We ran DFT-PBEsol on tetragonal intermetallic LaLuScAu₃ (space group I4/mmm) (remark: without LO-TO splitting) and found that its highest phonon wavenumber at q = 0 (without LO–TO splitting) is 187 cm^-1.